Computed values

the reaction SiO* → O* + Si* on Mo(110) precovered with 10.7 O per nm², 1.12 nm² cell; rev-vdW-DF2 (remark: the layer has a lower arrangement that the search missed; the saddle has no imaginary mode on a rigid slab; the layer rearranges into a higher form than its reference, and a lower one may exist); O–Si distance in the transition state, breaking bond: 2.89 Å; Bader charge on the adsorbate in the transition state (net): -1.00 e; ZPE correction to E_a,fwd: -0.02 eV